Al<sub>3</sub>B<sub>5</sub>C [Amm2], -3% isotropic strain within the (001) plane | LDA | mean density of states in a window of roughly ±0.2 eV centred on E<sub>F</sub> 0.163 states/eV per atom
Si2GeO6 [C222], +1% biaxial strain in the (001) plane | r2SCAN | lattice constant a 5.171 Å | b-axis lattice constant 9.114 Å | lattice parameter c 5.587 Å | crystallographic density D<sub>x</sub> 2.835 g/cc | mean nearest-neighbour distance 1.625 Å | shortest Ge–neighbor distance in the first coordination shell 1.729 Å
AgNO2 [Imm2] | PBEsol | calculated minimum direct band gap 1.630 eV
In<sub>4</sub>GaSc<sub>3</sub>N<sub>8</sub> [P3m1] | PET-OMAD-S (machine-learned potential) | compression modulus 141 GPa
FeSi-type MnSi, +3% isotropic strain within the (111) plane | PET-OMat-S (machine-learned potential) | energy difference ΔE with respect to the unstrained lattice 21.57 meV/atom | mean in-plane normal stress in the tension-positive convention 9.239 GPa
Ni4GePt [P-6m2] | SevenNet-l3i5 (machine-learned potential) | lowest Γ-point phonon frequency excluding acoustic modes (imaginary reported as negative) -66.96 cm⁻¹
AgLiSb2F12 [R-3m] | PBE+D3(BJ) | calculated band-gap energy 1.9 eV
Ti<sub>2</sub>Nb<sub>3</sub>VN<sub>6</sub> [Cm] | r2SCAN | total magnetic moment per atom 0.1 μB/atom
AlAs [F-43m], fixed AlP cell | RPBE+D4 | static k value 10 [expt.: unstrained AlAs (zincblende, F-43m): static permittivity 10.06]
VTiNbO<sub>6</sub> [Cm] | PBE | ΔH<sub>f</sub> -2.6 eV atom⁻¹
face-centered cubic Pd | r2SCAN+rVV10 | mean density of states in a window of roughly ±0.2 eV centred on E<sub>F</sub> 2.052 states/eV per atom | ⟨v<sub>F</sub>⟩ 2.926 10⁵ m/s | Hill-averaged shear modulus G<sub>H</sub> 44.36 GPa | Young's modulus (Voigt–Reuss–Hill average) 123.8 GPa | stiffness matrix element C11 228.8 GPa | stiffness matrix element C12 179.6 GPa [expt.: shear modulus 50 GPa (fcc, 293 K), Young's modulus 117 GPa (99.5% purity), C11 227 GPa (cubic, single crystal, 298 K, adiabatic), C12 173.5 GPa (single crystal)]
SnSSe [P6<sub>3</sub>mc], biaxially strained by +1.5% in the (0001) plane, cell otherwise fixed | GW (G₀W₀@PBE) | calculated minimum direct band gap 1.513 eV
Zn2SSe [P3m1], +1% biaxial strain in the (0001) plane, other dimensions held | r2SCAN | calculated minimum direct band gap 2.034 eV
TiMoIr3Co3 [P-4m2], ε_biax = +2% in the (001) plane | PBEsol | strain along the (001) plane normal -1.810 %
TiWCo<sub>2</sub> [P4/mmm] | PET-OMat-S (machine-learned potential) (remark: without LO-TO splitting) | highest Γ-point phonon frequency 243 cm⁻¹
SbBN<sub>2</sub> [P-6m2] | LDA | ΔH<sub>f</sub> 1.3 eV atom⁻¹